Calculated properties

Crystal  Space group  measured  Theory  E_f [eV/atom]
Ca3Hf2O7  No. 36  -  r2SCAN  -3.56
ZrGe3  No. 63  -  r2SCAN  -0.37
VW  No. 221  -  r2SCAN  -0.08
Ni3Be2Zn2  No. 139  -  r2SCAN  -0.33
LuTc2SiC  No. 63  -  r2SCAN  -0.28
rhombohedral BaTiO3  R3m  BaTiO3 (P4mm): formation enthalpy = -1659.8 kJ/mol, or -3.4405 eV/atom (298 K)  r2SCAN  -3.41
BiScHf2O8  No. 44  -  r2SCAN  -2.93
Ta4NiAs  No. 97  -  r2SCAN  -0.43
ordered ZnTe0.125Se0.25S0.625  No. 5  -  r2SCAN  -0.88
Zr6Re6AlSi5  No. 189  -  r2SCAN  -0.75
Pd2HfIn  No. 225  -  r2SCAN  -0.73
Zr2Ta2NbAl15  No. 107  -  r2SCAN  -0.42